Computed values

## VInSe₄ (Pmn2₁)
vdW-DF-C09 results
density of electronic states g(E) within roughly 0.4 eV on either side of the Fermi level: 0.553 states/eV per atom

## AuPd, slab model of the (001) surface, film thickness ~12 Å, {111}-oriented with respect to the parent cubic axes, Ag in place of the outermost Pd
GGA-PBEsol results
average nearest-neighbor distance ⟨d_NN⟩: 2.792 angstrom
geometric thickness (center to center of the outermost atoms): 9.390 angstrom
separation between a replacement atom and the closest atom in the rest of the thin film: 2.798 angstrom

## PtNiSi2 (Pmn21), (100) surface, 3.5 Å film
DFT-LDA results
density of electronic states g(E) within roughly 0.2 eV on either side of the Fermi level: 0.733 states/eV per atom

## CdMg₂As₂ (P-4m2), Ag_Mg defect, 25% Ag-doped
PW91 results
density of electronic states g(E) within roughly 0.4 eV on either side of the Fermi level: 0.228 states/eV per atom